Compound; System; Method; Remark; Initial-state Ga 1s core-level binding energy shift relative to the Ga average in the defect-free film [eV]; Initial-state Ga 1s core-level binding energy shift relative to the same atom in the defect-free structure [eV]
a-InGaZnO4 cooled at a rate of 3 × 10¹² K/s; "Ga atom (bonded to 4 O; 2.71 Å from the defect) at an O vacancy (charge +2; the missing O was bonded to 3 Ga; nearest metals Ga at 1.7 Å, Ga at 2.1 Å, Ga at 2.7 Å, Ga at 2.7 Å and In at 3.3 Å)"; r2SCAN; "not checked against measurements; a learned potential made the glass; includes a lasting rearrangement of the glass; without the cell's charged background, about 0.2 eV higher per unit of positive charge; with the core hole its sign may differ"; 0.15; 0.09